r²SCAN+rVV10 gives a 4-atom iridium nucleus on the clean monoclinic ZrO2(-111) surface (most favorable adsorption geometry found, cluster unreacted with the surface) (remark: this method missed its lab check) a formation energy per atom with respect to bulk metal of 2.65 eV and a per-atom atomization energy of the supported cluster, to free atoms and the bare surface of 4.93 eV.

rev-vdW-DF2 gives the band of the symmetric C-H stretch of CH3 bonded to O (3 modes per cell) at the reacting site after the step Si-H* + Hf(OMe)4 → Si-Hf(OMe)3* + MeOH on H–Si(100)(2×1) with one Si–H bond per dimer atom (A_cell = 1.2 nm²) (remark: the product may have lower forms) a ⟨d⟩ of the stretching bonds of 1.104 angstrom.

RPBE + harmonic transition-state theory on rescaled rev-vdW-DF2 geometries and vibrations gives diffusion of subsurface S toward the Si-terminated TaSi2(10-12) surface (1.0 S/nm², subsurface (≤ 2.15 Å deep) → surface, most stable site of each) (remark: not checked against measurements; a host atom moved far off its site; metastable, as a structure with a displaced host atom lies over 1 eV lower; a lower route may have been missed) a log₁₀(k/s⁻¹) at 200 °C of 7.0, a log₁₀(k/s⁻¹) at 300 °C of 8.1 and a log₁₀(k/s⁻¹) at 400 °C of 8.8.

HSE06+D3(BJ) gives a (V_O + 2F) defect near the interface of amorphous HfO2 with a MoS2 monolayer (depth in a-HfO2 = 1.1 Å, relative to interface 1) (remark: one site in one model; the defect moves or rebonds away from this site; a lower structure may be missing; not checked against measurements) a binding energy (positive if bound) relative to 2 separate atoms of interstitial F 5.1 Å into the amorphous HfO2 (Fermi level at the VBM of monolayer MoS2) of 3.04 eV, a binding energy (positive if bound) relative to 2 separate atoms of interstitial F 5.1 Å into the amorphous HfO2 (Fermi level at mid-gap of monolayer MoS2) of 3.04 eV and a binding energy (positive if bound) relative to 2 separate atoms of interstitial F 5.1 Å into the amorphous HfO2 (Fermi level at the CBM of monolayer MoS2) of 3.04 eV.